Computed values

HSE06 run on Ba2Cu2HfS5 (C2/m, #12) finished: calculated direct band gap = 1.28 eV, calculated band gap with SOC = 1.01 eV
r²SCAN run on Ba3Pt4Bi4 (Immm) finished: magnetization M = 0.00 μB/atom
r²SCAN run on YCuOSe(102) surface (P4/nmm, #129) finished: ionisation energy = 3.95 eV
r²SCAN run on Y4HfN5 (I4, #79) finished: bulk elastic modulus = 181 GPa
HSE06 run on CaV4O6 (Cmcm, #63) finished: calculated VBM–CBM gap = 0.41 eV
r²SCAN run on ScTiO(01-11) surface (P3m1, #156) finished: E_surf = 1.21 J m-2
r2SCAN+rVV10 run on CeNi2Ga (Pmma, #51) finished: cell volume per atom = 16.4 Å³ per atom
r²SCAN run on Zr2TcFe3 (P63/mmc) finished: cell volume per atom = 15.4 Å³ per atom
the study of doping limits (r2SCAN+rVV10, against HSE06's band edges) run on Zn3TeS2 (Cc) finished: upper limit of the Fermi level under n-type doping, measured down from the CBM = 0.259 eV, Fermi-level limit for hole doping, measured upward from the top of the valence band = -0.34 eV
r2SCAN+rVV10 run on Y4PbS2 (Cmcm, #63) finished: modulus of rigidity = 27 GPa, Young's modulus (Y) = 73 GPa
r²SCAN run on Hf4NbN5 (R-3m) finished: calculated density = 12.55 g/cc, decomposition energy ΔE_d (compound minus competing phases) = 171 meV atom⁻¹, atomisation energy per atom = 7.21 eV per atom, total density of states (TDOS) at E_F = 0.32 per eV per atom
r2SCAN+rVV10 run on In4AsSe3 (I4/mmm, #139) finished: elongation of the Wulff shape = 1, degree of flatness of the equilibrium particle shape = 1, area fraction of the dominant facet family in the Wulff shape = 75 %, Wulff-shape surface energy Σγ_hkl A_hkl/ΣA_hkl = 0.42 J m-2, formation energy at a particle size of 5 nm = -0.418 eV per atom, sphericity of the equilibrium crystal shape = 0.91
r2SCAN+rVV10 run on alpha-PbO2-type zinc fluoride(010) surface finished: E_surf = 0.79 J m-2
r2SCAN+rVV10 run on Y4IrTe3 (Cmmm) finished: magnetization M = 0.00 μB/atom
a hydrogen-like model (on r2SCAN+rVV10's band mass) run on Cd2Ge2As3P (C2, #5), Bi substitutional on Cd (remark: a hydrogen-like estimate) finished: donor ionisation energy E_C − E_D calculated with HSE06 = 0.00 eV
r²SCAN run on NiGeSi (F-43m, #216) finished: magnetization M = 0.00 μB/atom